First-principles data

Task: estimate the GGA-PBEsol result for a single adsorbed Ru atom at a B step on Ru(0001) with a triangular microfacet and an ordered Mg in every third edge site (remark: the same calculation in r2SCAN+rVV10 missed its lab check on metal adatoms; the adatom is metastable, as it's lower once it enters or rearranges the surface; functionals disagree on its spin; the added element's arrangement is assumed).
Answer: adsorption energy at the base of the step, with respect to an isolated atom (negative means binding) -6.867 eV

Q: What does r2SCAN with a full core hole give for the mean spectrum of 32 random O atoms in a-In–Ga–Zn–O with cation ratio In:Ga:Zn = 1:3:2 (pristine, broadened by 1 eV, energies aligned to the experimental peak of ZnO) (remark: not checked against measurements; a learned potential made the glass)?
A: The X-ray absorption cross section at the single peak of the oxygen K edge is 1.00 Mb.

Task: estimate the r2SCAN-D4//ωB97X-D3(BJ) result for the gas-phase dissociative electron attachment e⁻ + c-C4H6F2 → C4H5F2 (SMILES FC1(F)[CH]CC1) + H⁻ (parent molecule: 1,1-difluorocyclobutane) (remark: not checked against measurements).
Answer: Eth (thermochemical, 0 K) 3.37 eV

Q: What does r2SCAN+rVV10//rev-vdW-DF2 give for decomposition of adsorbed CH2NC to adsorbed CH2 and adsorbed CN on the Cu(111) surface (remark: not checked against measurements)?
A: The ΔEr (each adsorbed species calculated separately) is 0.04 eV.

Q: What does r2SCAN+rVV10 give for the etch reaction ScF3(s) + 2 NH3(g) → ScF3(NH3)2(g) of ScF3 (bulk) (space group Pm-3m)?
A: The overall reaction energy per atom removed is 1.17 eV.

Task: estimate the PBEsol on rescaled r2SCAN geometries result for O migration by the interstitial mechanism in TiAl (space group P4/mmm) (remark: not checked against measurements; run without spin, though r2SCAN would give the crystal moments; a lower path may have been missed; reaching this path from the most stable site may cost more).
Answer: classical (001) in-plane migration barrier (no ZPE) 1.22 eV and ZPE-corrected (001) in-plane migration barrier (ZPE from r2SCAN) 1.19 eV

Q: What does rev-vdW-DF2 give for *SiHN(C(CH3)(NCH3))(CH3) → *SiN(C(CH3)(NCH3))(CH3) + *H over Rh(111) (remark: not checked against measurements)?
A: The ΔEr (each adsorbed species calculated separately) is -0.19 eV.

Q: What does r2SCAN-D4//PBE0-D3(BJ) give for the gas-phase reaction SeH2 + NH3 → SeH(NH2) + H2 (remark: not checked against measurements; the barrier from the reactants' complex may be much higher)?
A: The ΔH^‡ at 298 K for one step, referenced to isolated reactants is 282.1 kJ/mol.

Q: What does r2SCAN+rVV10 give for one HF molecule in organosilicate glass (SiCOH) with CH3/Si = 1 (Si22C22O33H66 model) (transition state with a closest contact of 2.02 Å between two H atoms, at the bottleneck of one cell, centered 1.89 Å from the nearest atom of the glass before insertion) (remark: the glass is a bond-switching model; a lower path may be missing; the top is approximate, as no saddle converged)?
A: The highest harmonic frequency of the guest (host atoms fixed) is 3970 cm^-1, the harmonic vibrational frequency of the guest's 2nd highest mode with the glass atoms frozen is 280 cm^-1, the 3rd highest guest harmonic frequency in the frozen-host approximation is 120 cm^-1, the 4th highest harmonic frequency of the guest (host atoms fixed) is 100 cm^-1 and the 5th highest harmonic frequency of the guest (host atoms fixed) is 70 cm^-1.

Task: estimate the PBE0-D3(BJ) on r2SCAN+rVV10 geometries result for one NO molecule in densified amorphous SiO2 (at one cell's bottleneck, in a ring of 7 Si and 7 O atoms, centred 1.9 Å from the nearest atom of the undisturbed glass, closest contact N to O 2.23 Å) (remark: not checked against measurements; the glass is a bond-switching model; the search can miss sites where the gas takes an electron or reacts; a lower path may be missing).
Answer: permeation barrier (highest point on the lowest-barrier path through the glass, relative to the free gas) 2.20 eV and diffusion energy barrier ΔE_diff (top of the easiest pathway through the glass, with the lowest-energy site as zero) 2.01 eV

Q: What does r²SCAN give for SrLiGe2 (space group No. 62) (at the r2SCAN equilibrium geometry, lattice constants ordered b < a < c)?
A: The resistivity–mean free path product for transport along a, constant-λ approximation is 25.1 ×10⁻¹⁶ Ω m², the ρ₀λ product along b (constant mean free path approximation) is 22.0 ×10⁻¹⁶ Ω m², the ρ₀λ product along c (constant mean free path approximation) is 115 ×10⁻¹⁶ Ω m² and the ρλ product (constant mean free path, from the direction-averaged conductivity) is 31.9 ×10⁻¹⁶ Ω m².

Task: estimate the r2SCAN+rVV10 result for the reaction Si-O + H2O → Si-OH + H-O of one molecule with one Si-O bond in amorphous HfSiO4 (at one 1.59 Å bond picked for a low transition state, with the attacked Si bonded to 4 O, and the leaving O to 1 Si and 1 Hf at an angle of 117° to the bond, at the transition state) (remark: a learned potential made the glass; other bonds change too; the attacked bond doesn't fully break).
Answer: imaginary frequency ν‡ with the rest of the glass network frozen 53 cm^-1, r(Si_attacked–O_leaving) 1.68 angstrom, distance from the molecule-derived O to the attacked Si site 2.17 angstrom, distance d(O–H) between the molecule's O and the H being transferred 1.96 angstrom and r(leaving O···transferred H) 0.97 angstrom

Task: estimate the ωB97M-V//ωB97X-D3(BJ) result for an intermediate species in the vapor-phase ligand exchange of TiBr4 with AlCl3 producing TiBr3Cl and AlBrCl2 (singlet, both breaking and forming bonds present) (remark: not checked against measurements).
Answer: enthalpy relative to the separated reactants at 298 K -49.0 kJ/mol

Q: What does r²SCAN give for Si3N4 (silicon nitride) (space group No. 176) (β-Si3N4-type phase, tensile loading in the [0001] direction, all other stresses zero)?
A: The lateral strain ε_lat normal to the plane containing the load axis and [2-1-10] at 1% longitudinal tensile strain is -0.2 %, the lateral strain ε_lat normal to the plane containing the load axis and [2-1-10] at 2.5% longitudinal tensile strain is -0.4 %, the lateral strain ε_lat normal to the plane containing the load axis and [2-1-10] at 5% longitudinal tensile strain is -0.9 %, the lateral strain ε_lat normal to the plane containing the load axis and [2-1-10] at 7.5% longitudinal tensile strain is -1.4 %, the lateral strain ε_lat normal to the plane containing the load axis and [2-1-10] at 10% longitudinal tensile strain is -1.8 % and the lateral strain ε_lat normal to the plane containing the load axis and [2-1-10] at 12.5% longitudinal tensile strain is -2.3 %.

Q: What does a collision-limit estimate on r2SCAN-D4//PBE0-D3(BJ) give for the gas-phase reaction Ta(OMe)5 → Ta(OMe)4 + OMe (remark: not checked against measurements)?
A: The maximum possible log10 k∞ at 200 °C, k∞ in s⁻¹ is -25.5, the maximum possible log10 k∞ at 300 °C, k∞ in s⁻¹ is -17.7 and the maximum possible log10 k∞ at 400 °C, k∞ in s⁻¹ is -12.3.

Q: What does r2SCAN + transition-state theory with r2SCAN vibrations give for ruthenium-on-silicon-site plus silicon monovacancy pair in Ru2Si (space group No. 62) (remark: this method missed its lab check on diffusion in compounds; its lowest form is Ru vacancy plus 2 × Ru on Si's site; a lower path may exist)?
A: The log₁₀ of the defect's own diffusivity parallel to b (cm²/s, not multiplied by defect concentration) at 300 °C is -32.8.

Q: What does PBE0-D3(BJ)//ωB97X-D3(BJ) give for gaseous Ru(cod)(CO)3 (name: tricarbonyl(1,5-cyclooctadiene)ruthenium) (remark: not checked against measurements)?
A: The IP_vert is 7.55 eV, the adiabatic IP is 6.71 eV, the adiabatic electron affinity (anion optimises to a rearranged structure) is 0.52 eV and the vertical detachment energy of the isomerized anion is 1.64 eV.

Task: estimate the DD-r2SCAN result for La on Hf's site in monoclinic HfO2 (space group P21/c) (net spin 1 μB at charge 0 and 0 μB at charge -1) (remark: the host also self-traps holes; such values missed their lab check).
Answer: E_abs for hole photoemission to the valence band from q = 0 (vertical) 2.84 eV

Q: What does ωB97M-V with measured sublimation enthalpies and rev-vdW-DF2's formation energy of the solid give for the reaction Cu(acac)2(g) + 4 AlH3(N(CH3)3)(g) → CuAl2(s) + 2 AlH2(acac)(g) + 4 N(CH3)3(g) + 4 H2(g) (acac: acetylacetonate) (remark: this method missed its lab check)?
A: The enthalpy of reaction at 298 K is -3.33 eV.

Task: estimate the r2SCAN ΔSCF on r2SCAN+rVV10 geometries result for a C atom (bonded to 3 H and C) of intact adsorbed BuSH on bare Si(100), with buckled dimers (p(2×2)) (coverage 0.85 per nm²) (remark: its lab check passed, but had no case like this).
Answer: C 1s binding energy (referenced to the vacuum level of the adsorbate-free surface, calibrated to one measured line) 289.77 eV

Q: What does ωB97X-D3(BJ) give for gaseous OsF2 (name: osmium difluoride)?
A: The Hirshfeld charge of the osmium atom is 0.53 e, the net charge on each F atom from Hirshfeld population analysis is -0.27 e, the net Hirshfeld spin population at the Os site is 3.61 and the Hirshfeld spin on each F is 0.19.

Task: estimate the r2SCAN+rVV10 with HSE06 band edges result for Ga on Sb's site in rhombohedral Sb2Te3 (space group R-3m) (remark: an unsure finite-size correction; a charge may not be stable; this method missed its lab check on levels).
Answer: E_ZPL (electron capture, initial charge -1) 0.24 eV and Franck–Condon shift for electron capture at charge -1 0.11 eV

Q: What does harmonic transition-state theory on rev-vdW-DF2 give for the reaction Ni(iPr-amd)* → Ni(CH3CH(CH3)NC(CH3)NC(CH3)CH3)* + H* on Al/Ni-terminated NiAl(110) (iPr-amd: N,N'-diisopropylacetamidinate) (remark: this method missed its lab check on barriers)?
A: The base-10 logarithm of the forward reaction rate constant in s⁻¹ at 200 °C is 1.3, the base-10 logarithm of the forward reaction rate constant in s⁻¹ at 300 °C is 3.5, the base-10 logarithm of the forward reaction rate constant in s⁻¹ at 400 °C is 5.0 and the log₁₀(k_−1/s⁻¹), reverse step, per site with θ = 1 for each reacting adsorbate, T = 300 °C is 7.2.

Task: estimate the HSE06 on r2SCAN+rVV10 geometries result for rs-GaN doped with 6.25 cat.% Zn and compensated by V_N on 2.08% of the N sites (zero stress, one Ga45Zn3N47 special quasirandom structure (SQS)) (remark: the same calculation in r2SCAN+rVV10 missed its lab check).
Answer: total energy relative to the wurtzite structure 864.0 meV per formula unit

Task: estimate the optB88-vdW//r2SCAN+rVV10 result for the reaction O-H* + MoO2Cl2 → O-MoO2Cl* + HCl at a full inhibitor layer of trimethoxy(propyl)silane (bound by Si(nPr)(OMe)3 + H* → SiC5H13O2* + CH4O; 1.8 per nm²), less one molecule per cell, on TiN(111) surface with a full O monolayer at bulk-continuation N sites, one in three O present as O-H (1.62 nm² of surface per supercell) (remark: not checked against measurements; from a constrained structure, not a true saddle; the products lie above the transition state).
Answer: transition-state energy relative to the separated reactants -0.73 eV and ΔETS = ETS(with inhibitor) − ETS(without inhibitor), best site on each surface -0.37 eV

Task: estimate the harmonic transition-state theory on rev-vdW-DF2 result for the surface reaction CCO_ads → C2_ads + O_ads on single-crystal Mo(110) (remark: this method missed its lab check on barriers).
Answer: base-10 logarithm of the forward reaction rate constant in s⁻¹ at 200 °C 7.4, base-10 logarithm of the forward reaction rate constant in s⁻¹ at 300 °C 8.3, base-10 logarithm of the forward reaction rate constant in s⁻¹ at 400 °C 9.0 and log₁₀(k_−1/s⁻¹), reverse step, per site with θ = 1 for each reacting adsorbate, T = 300 °C -10.2

Q: What does r2SCAN+rVV10 give for vacancy-compensated Cr-doped Pca2₁ Hf0.5Zr0.5O2, Cr on 18.8% of cation sites and vacancies on 4.69% of O sites (zero stress, one Hf13Zr13Cr6O61 special quasirandom structure (SQS))?
A: The Bader charge of Cr (average) is 1.87 e, the Bader charge of Hf (average) is 2.71 e, the Bader charge of Zr (average) is 2.68 e and the Bader charge of O (average) is -1.33 e.

Task: estimate the PBE0-D3(BJ)//ωB97X-D3(BJ) result for gaseous H2 (name: hydrogen).
Answer: IP_vert 16.23 eV and adiabatic IP 15.09 eV

Q: What does optB88-vdW//rev-vdW-DF2 give for the reaction TiCl4(g) + 4/3 Si3H8(g) → TiSi2(s) + 2 SiCl2(g) + 16/3 H2(g) (remark: this method missed its lab check, putting depositions too far uphill)?
A: The electronic energy of reaction is 2.61 eV, the free energy of reaction, ΔGr, at 200 °C and a partial pressure of 1 bar for each gas is -0.33 eV, the free energy of reaction, ΔGr, at 300 °C and a partial pressure of 1 bar for each gas is -0.88 eV and the free energy of reaction, ΔGr, at 400 °C and a partial pressure of 1 bar for each gas is -1.43 eV.

Q: What does CCSD(T)//PBE0-D3(BJ) give for the gas-phase reaction TeEt2 + H2O → TeEt(OH) + C2H6 (remark: not checked against measurements)?
A: The reaction enthalpy change, ΔH_rxn (298 K) is 28.5 kJ/mol.

Q: What does CCSD(T)//PBE0-D3(BJ) give for the gas-phase reaction TaF5 + SiH4 → TaHF4 + SiH3F (remark: not checked against measurements)?
A: The ΔH^‡ at 298 K for one step, referenced to isolated reactants is 72.9 kJ/mol.

Task: estimate the r2SCAN-D4//ωB97X-D3(BJ) result for the gas-phase dissociative electron attachment e⁻ + SiH3(NHtBu) → SiH2(NHtBu) + H⁻ (remark: not checked against measurements).
Answer: Eth (thermochemical, 0 K) 2.93 eV